Calculated properties

According to PBE, a (0001) film of TaSi2 (about 11 Å thick, with Nb for the outermost Ta) has a mean NN distance of 2.585 angstrom, a thickness between the outermost atoms of 8.911 angstrom and a nearest-neighbour separation between a substitutional atom and the host film of 2.549 angstrom.
According to PET-OMat-S (machine-learned potential), monoclinic ordered PtGe0.125Si0.875 (Pm, no. 6) has a volume per atom of 16 Å³ per atom.
At the WC level, orthorhombic VW2Si6(001) (Fmmm, no. 69) (6.8 Å thick) shows an electronic DOS in a window of about ±0.2 eV centered on the Fermi energy of 0.734 states/eV per atom.
According to PBEsol, tetragonal Ba2SrSnHf4O12 (I4/mmm, no. 139) (remark: doubtful: it includes the strain energy of another functional's geometry) has a ΔH_mix relative to BaSrHf2O6 (P4/mmm) and BaSnHf2O6 (P4/mmm) of -0.827 meV/atom.
At the LDA level, NiAs-type CrSb(11-20) (8.0 Å thick) shows a workfunction of 4.8 eV.
At the EAM (force field) level, hexagonal AgCuAl2 (P-6m2, no. 187) (remark: doubtful: it relaxed to a cell whose proportions differ from the given one's by over 8%) shows a stiffness matrix element C44 of 21.40 GPa, a νH of 0.371, a longitudinal wave speed cL in a polycrystal of 4.869 km/s, an isotropic aggregate VS of 2.206 km/s and a θD from the mean sound velocity of 296.3 K.
According to MACE-MPA-0 (machine-learned potential), a neutral H interstitial defect in hexagonal Li4Sr (P6_3/mmc, no. 194) (30-atom supercell, Li-rich conditions) has a formation energy E_f of -0.8 eV.
According to rev-vdW-DF2, a nanosheet of rhombohedral Bi2Se3 (R-3m, no. 166) (3-layer stack) has a direction-averaged hole mass mh (harmonic mean) of 4.442 m_0.
At the PBEsol level, tetragonal ordered Ga0.5Al0.5Sb (P-4m2, no. 115) shows a volume per atom of 29 Å³ per atom.
According to HSE06, trigonal GeS2(0001) (P3_221, no. 154) (9.2 Å thick) has a calculated VBM–CBM gap of 2.3 eV. In experiments on bulk GeS2 (phase not stated), the band gap is 3.4 eV.
At the PBEsol+D3 level, a neutral Ge antisite on the Si site (4-fold site) in rhombohedral ordered Ge1.5Si1.5N4 (R-3m, no. 166) (relative to the pure elements, supercell of 28 atoms) (remark: doubtful: it includes the strain energy of another functional's geometry) shows a formation energy E_f of 2.0 eV.
According to PBEsol, tetragonal MgSc2Ga2(100) (P4/mbm, no. 127) (14.5 Å thick) has an electronic DOS in a window of about ±0.2 eV centered on the Fermi energy of 0.810 states/eV per atom.